| Formula | Space group | Case | Functional | Remark | Static dielectric constant | experimental value |
|---|---|---|---|---|---|---|
| TiO2(B) | C2/m | +1% uniaxial strain along [001] | r²SCAN | - | 29.4 | unstrained TiO2 (rutile, P42/mnm): static permittivity = 173 (single crystal, along the principal crystal axis) |
| ordered Cs<sub>0.5</sub>Rb<sub>0.5</sub>LaO<sub>2</sub> | P-6m2 | - | PBEsol | - | 19.2 | - |
| Rb<sub>2</sub>SeO<sub>2</sub>F<sub>4</sub> | I4/m | at the lattice parameters of Rb<sub>2</sub>TeO<sub>2</sub>F<sub>4</sub> | r²SCAN | - | 5.8 | - |
| scandium indium aluminum nitride (Sc<sub>2</sub>In<sub>2</sub>Al<sub>3</sub>N<sub>7</sub>) | R3m | - | PBEsol | - | 34.2 | - |
| cesium calcium phosphide (CsCaP) | P4/nmm | - | r²SCAN | - | 11.5 | - |
| Na2Mg2SbP | P4/nmm | 2 + 2 superlattice | PBEsol | doubtful: two programs disagree under PBEsol | 18.3 | - |
| tin oxide (SnO<sub>2</sub>) | Pbca | - | r²SCAN | - | 16.0 | SnO2 (cassiterite, P42/mnm): static permittivity = 14 (natural mineral, dielectric-liquid separation method) |
| ordered Sn<sub>0.5</sub>Ge<sub>0.5</sub>S<sub>2</sub> | P-42c | - | PBEsol | doubtful | 10.4 | - |
| ordered Mg<sub>0.5</sub>Cd<sub>0.5</sub>O | R-3m | - | r²SCAN | - | 14.4 | - |
| B1 AlN | - | biaxially strained by -3.6% in the (001) plane, cell otherwise fixed | PBEsol | - | 15.4 | unstrained AlN (2H, P63mc): static permittivity = 8.5 |
| scandium gold oxide (ScAuO<sub>2</sub>) | P6<sub>3</sub>/mmc | - | r²SCAN | - | 13.6 | - |
| MgInGaHfO6 | R3 | - | PBEsol | - | 15.3 | - |
| lanthanum scandium oxide (LaScO<sub>3</sub>) | P6<sub>3</sub>/mmc | - | r2SCAN+D3(BJ) | - | 18.4 | LaScO3 (Pnma): static permittivity = 30 (298 K) |
| zinc titanium nitride (ZnTiN<sub>2</sub>) | I-42d | shear strain of +1.12% between the [001] and [100] directions | PBEsol | - | 15.4 | - |
| strontium scandium silver sulfide (SrScAgS<sub>3</sub>) | Cmcm | - | PBEsol | - | 26.3 | - |
| Ruddlesden-Popper Ba2SnO4 | I4/mmm | +2% uniaxial strain along [110] | r²SCAN | - | 18.3 | - |
| Ca4SeTe3 | Cmmm | +1.5% uniaxial strain along [010] | r²SCAN | - | 12.4 | - |
| sodium rhodium selenide (NaRhSe<sub>2</sub>) | R-3m | - | LDA | doubtful | 19.0 | - |
| rubidium gold copper selenide (Rb<sub>2</sub>AuCuSe<sub>2</sub>) | C2/m | under uniaxial strain of -2% in the [001] direction | PBEsol | - | 8.7 | - |
| bridgmanite (MgSiO<sub>3</sub>) | - | - | PBEsol | - | 17.0 | MgSiO3 (phase not stated): static permittivity = 6 (ceramic, at 1 MHz) |
| Cs4BeAs2 | R-3m | on the lattice of Cs4BeP2 | PBEsol | - | 8.8 | - |
| K<sub>2</sub>HOCl | P2<sub>1</sub>/m | under uniaxial strain of +2% in the [001] direction | r²SCAN | - | 6.0 | - |
| K-Ba-Bi compound KBaBi | F-43m | - | r²SCAN | - | 9.4 | - |
| Ca<sub>2</sub>AgO<sub>6</sub>I | R3 | under uniaxial strain of +1.5% in the [1-100] direction | PBEsol | - | 9.3 | - |
| MgSc<sub>2</sub>GeN<sub>4</sub> | I-42m | - | PBEsol | - | 11.4 | - |
| Sr<sub>5</sub>AsP<sub>7</sub> | Cm | - | r²SCAN | - | 16.8 | - |
| strontium hafnium platinum oxide (Sr<sub>2</sub>HfPtO<sub>6</sub>) | C2/m | biaxially strained by +3% in the (001) plane, cell otherwise fixed | PBEsol | - | 27.4 | - |
| ordered Mg<sub>0.25</sub>Cd<sub>0.25</sub>Zn<sub>0.5</sub>Te<sub>0.5</sub>Se<sub>0.5</sub> | C2 | - | PBEsol | doubtful | 10.4 | - |
| ordered SrTe<sub>0.25</sub>S<sub>0.75</sub> | Pm-3m | - | PBEsol | - | 14.2 | - |
| TlIn4Cl2Br3 | C2/m | - | PBEsol | doubtful | 28.4 | - |
| Ba<sub>4</sub>N<sub>2</sub>HI | R-3m | - | r²SCAN | - | 56.2 | - |
| ordered Mg<sub>0.2</sub>Cd<sub>0.2</sub>Zn<sub>0.6</sub>Se | Imm2 | - | PBEsol | doubtful | 9.9 | - |